r²SCAN run on Cu8Pt6CoFe (P-1, No. 2) finished: magnetic moment per atom = 0.3 μ_B/atom
HSE run on (110)-oriented AlNiPdRh surface (F-43m, No. 216), 6.3 Å thick finished: magnetic moment per atom = 0.4 μ_B/atom
AM05 run on NiPtCoFe3 (Amm2, No. 38) finished: magnetic moment per atom = 1.7 μ_B/atom
HSE run on (110)-oriented Al5GaFe4 surface (P4/mmm, No. 123), 4.1 Å thick finished: magnetic moment per atom = 1.0 μ_B/atom
TM run on Al3Cr (P6_3/mmc, No. 194) finished: magnetic moment per atom = 0.6 μ_B/atom
r²SCAN run on (001)-oriented Ir4Mn surface (I4/m, No. 87), 5.7 Å thick (remark: not the ground state) finished: magnetic moment per atom = 0.5 μ_B/atom
HISS run on (010)-oriented UNa2O3 surface (C2/m, No. 12), 10.2 Å thick finished: magnetic moment per atom = 0.3 μ_B/atom
r²SCAN run on OsNaF6 (C2, No. 5) finished: magnetic moment per atom = 0.4 μ_B/atom
r2SCAN+D3(BJ)-ATM run on (11-20)-oriented OsBaF6 surface (R-3, No. 148), 11.2 Å thick finished: magnetic moment per atom = 0.2 μ_B/atom
AM05 run on Al6Ni3PtCo2 (P2/m, No. 10) finished: magnetic moment per atom = 0.1 μ_B/atom
r2SCAN+rVV10 run on BiMnO3 (Pnma), (001) surface, 8.1 Å film finished: magnetic moment per atom = 0.8 μ_B/atom
SCAN run on GaNi2Co (P4/mmm, No. 123) finished: magnetic moment per atom = 0.5 μ_B/atom